Calculated properties

ScTaO₄ (scandium tantalate) [No. 7], under an applied pressure of 6 GPa by PBEsol → average electron effective mass 1.30 mₑ
cubic perovskite lead zirconate by TPSS → average electron effective mass 0.27 mₑ
Al3AsSb2 [P3m1] by PBEsol → average electron effective mass 0.10 mₑ
Al₃B₅N₈ [No. 25] by LDA → average electron effective mass 0.69 mₑ